First-principles data

MgPtPdAu (Pmmm), Cd substituting for Mg, 1 in 8 by PET-OMAD-S (machine-learned potential) => substitution energy 1.17 eV
β1-Ni3Si, point defect As_Ni, substituted fraction x = 1/24 by r²SCAN => density of states within about 0.4 eV of the Fermi level 0.569 states/eV per atom
HfCo6Ga5 (010) surface (Cmmm), d_slab = 18.3 Å by HISS => net moment 0.66 μB/atom
Sr2Rh3PdGe4 (P-4m2), neutral Ge vacancy (site 1 of 3), 30-atom cell, from the pure elements by r²SCAN => defect formation energy 1.54 eV
Ni3Au2CuSn2 (Pm), point defect V_Au^0 (next to 2 Au, 6 Ni and 4 Sn), relative to the pure elements, supercell of 32 atoms by TM (remark: doubtful: it includes the strain energy of another functional's geometry) => defect formation energy 0.56 eV
gamma-TeO2 (100) surface, d_slab = 10.7 Å by SG4 (remark: doubtful: it includes the strain energy of another functional's geometry) => surface energy 0.51 J/m2
CoFCl (P21/m) by r2SCAN+rVV10 => lattice constant a 5.563 Å, lattice constant b 3.350 Å, density 3.693 g/cm³, mean distance to the nearest neighbour 2.149 Å, β of the conventional cell 109.2 °, mean spacing of the layers 5.471 Å
Y3Au2Ga (P4/mmm), (110) surface, 5.0 Å film by PET-OMat-S (machine-learned potential) => surface energy 0.89 J/m2
InGa2As2Sb (Imm2), (100) surface, 8.4 Å film by r²SCAN => electron affinity 3.78 eV
Pb2CdSe2Te (P-3m1) by GGA-PBEsol => theoretical widest gap near the Fermi level 0.374 eV, theoretical gap between filled and empty levels 0.374 eV
Ca2AsH (001) surface (P4/nmm), d_slab = 8.1 Å by N12 => ionization energy 2.72 eV
delta-MoN (P63mc), Re substituting for Mo (site 1 of 2), 1 in 16 by GGA-PBEsol => substitution energy 1.43 eV
Ni2Se3 (R-3c) by r²SCAN (remark: doubtful: it includes the strain energy of another functional's geometry) => energy of formation -0.30 eV/atom
rhombohedral CrCl3 (R-3), isolated sheet, 1L by r²SCAN => ionization energy 7.42 eV
LaIrO4 (P21/c), (001) surface, 3.7 Å film by r2SCAN+rVV10 => electron affinity 3.86 eV
KCaP (P4/nmm) by MS0 => theoretical band gap 2.40 eV